Simulation summary

ordered Hg₀.₅Zn₀.₅Se₀.₅Te₀.₅ in P3m1, trigonal ((11-20)-plane biaxial strain: +1.5%) was studied in rev-vdW-DF2, where its average in-plane stress (tensile positive) equals 1.095 GPa.
An isolated sheet of SnPbSSe (biaxial strain ε∥ = -1.5%) was studied in PW91, where its calculated energy gap equals 1.21 eV.